Calculated properties

r²SCAN-D4//ωB97X-D3(BJ) run on gas-phase dissociation SiH3CH2SiH2Me → CH3SiH2CH2SiH2 + H, parent molecule: 1,3-disilabutane (remark: not checked against measurements) finished: bond dissociation energy at 0 K = 3.69 eV